Formula	Space group	System	Functional	AMSET hole mobility along the second-best axis at 900 K [cm² V⁻¹ s⁻¹]	Polar optical phonon (POP) fraction of intrinsic hole scattering at 900 K [%]	Hole POP scattering rate at 900 K (undoped crystal) [per ps]	Hole mobility at p = 10¹⁹ cm⁻³ and 900 K (AMSET) [cm² V⁻¹ s⁻¹]	AMSET electrical conductivity at 900 K for a hole concentration of 10¹⁹ cm⁻³ [S/cm]	p-type PF_max (AMSET, best axis, 900 K) [μW/(cm K²)]
MgHgSi2P4	I-4	temperature: 900, carriers: holes, doping: 19	r2SCAN	7	87	171.6	6	10	29.1
Na3TeF	Pm-3m, no. 221	temperature: 900, carriers: holes, doping: 19	r2SCAN	1	96	1211.6	1	2	10.8